Simulation summary

Crystal & Space group & Method & Result \\
\hline
Zr3BiN & Cmcm & DFT (r2SCAN) & shear modulus G 53.6 GPa; Young's modulus 141 GPa; Poisson's ratio σ 0.32; density ρ 8.69 g/cm³; bulk modulus B 124 GPa; A$_{U}$ 1.4 \\
Ca$_{2}$In & P6$_{3}$/mmc, No. 194 & DFT (r2SCAN) & unscreened Drude plasma energy 3.06 eV; minimum unscreened plasma energy over polarizations 2.42 eV; lowest plasmon excitation energy 10.56 eV; plasmonic figure of merit −ε′/ε″ at 633 nm 0.51; solar absorptance of an opaque sample 43 %; daylight transmission at 10 nm thickness 36 % \\